Computed values

gas-phase dissociative electron attachment e⁻ + Nb(O)HEt2 → NbHEt2 + O⁻ by ωB97M-V//ωB97X-D3(BJ) (remark: not checked against measurements; unsure, as CCSD(T) disagrees) -> 0 K thermochemical limit for the reaction 6.17 eV
non-attaching electron-impact ion-pair formation WCl5(thf) → WCl5⁻ + THF⁺ in the gas phase, thf: tetrahydrofuran by r²SCAN-D4//ωB97X-D3(BJ) (remark: not checked against measurements) -> 0 K thermochemical limit for the reaction 6.85 eV
gas-phase dissociative ionization e⁻ + Si(iBu)F3 → SiF3 + iBu⁺ (rearranged) + 2 e⁻ by CCSD(T)//ωB97X-D3(BJ) (remark: not checked against measurements) -> 0 K thermochemical limit for the reaction 10.83 eV
gas-phase dissociative electron attachment e⁻ + Se(NEtMe)2 → Se(NEtMe) + NEtMe⁻ by r²SCAN-D4//ωB97X-D3(BJ) (remark: not checked against measurements) -> 0 K thermochemical limit for the reaction 0.99 eV
gas-phase ion-pair formation e⁻ + SePhCl → SePh⁺ + Cl⁻ + e⁻ by ωB97M-V//ωB97X-D3(BJ) (remark: not checked against measurements) -> 0 K thermochemical limit for the reaction 7.15 eV
gas-phase dissociative ionization e⁻ + Cr(CO)4(CNMe) → Cr(CO)3(CNMe) + CO⁺ + 2 e⁻, CNMe: methyl isocyanide by B2GP-PLYP-D3(BJ)//ωB97X-D3(BJ) (remark: this method's mean absolute error is over its lab check's limit) -> 0 K thermochemical limit for the reaction 15.86 eV
gas-phase ion-pair formation e⁻ + LaCl2(OtBu) → LaCl(OtBu)⁺ + Cl⁻ + e⁻ by ωB97M-V//ωB97X-D3(BJ) (remark: not checked against measurements) -> 0 K thermochemical limit for the reaction 6.94 eV
Se(NiPr2)⁺ + Cl + 2e⁻ channel in electron ionization of gaseous SeCl(NiPr2) by B2GP-PLYP-D3(BJ)//ωB97X-D3(BJ) (remark: not checked against measurements) -> 0 K thermochemical limit for the reaction 9.64 eV
polar dissociation of an isolated CHF2CF2CHF2 molecule to CHF2CF2CF2⁺ and H⁻ by electron impact, parent molecule: 1,1,2,2,3,3-hexafluoropropane by CCSD(T)//ωB97X-D3(BJ) (remark: not checked against measurements) -> 0 K thermochemical limit for the reaction 12.56 eV
gas-phase dissociative ionization e⁻ + Zr(OMe)4(PH3) → Zr(OMe)3(PH3)⁺ + OCH3 + 2 e⁻ by r²SCAN-D4//ωB97X-D3(BJ) (remark: not checked against measurements) -> 0 K thermochemical limit for the reaction 9.15 eV
gas-phase dissociative electron attachment e⁻ + AlMe2(NC4H8) → AlMe2 + NC4H8⁻, ligand: pyrrolidino by B2GP-PLYP-D3(BJ)//ωB97X-D3(BJ) (remark: not checked against measurements) -> 0 K thermochemical limit for the reaction 3.52 eV
gas-phase dissociative electron attachment e⁻ + As(NH2)(OtBu)2 → As(NH2)(OtBu) + OtBu⁻ by PBE0-D3(BJ)//ωB97X-D3(BJ) (remark: not checked against measurements) -> 0 K thermochemical limit for the reaction 1.44 eV